Compound; Space group; Functional; Reflectance (450 nm) [%]; Reflectance (550 nm) [%]; Reflectance (633 nm) [%]; Reflectance (650 nm) [%]
BaPtBi; P-6m2; r2SCAN+rVV10; 31; 45; 50; 53
orthorhombic In2Ni; Fddd; r2SCAN; 60; 54; 50; 49
monoclinic CuInMg4; C2/c; r2SCAN; 81; 81; 80; 79
rhombohedral Ta12W; R-3m; r2SCAN; 56; 60; 62; 62
monoclinic Ag7Ga3; C2/m; r2SCAN; 74; 80; 82; 82
Ba2YMg2Bi4; C2/m; r2SCAN+rVV10; 46; 42; 41; 41
YRh6Si4; P-6m2; r2SCAN; 49; 52; 54; 54
monoclinic Pt3Si4; C2/m; r2SCAN; 38; 45; 52; 53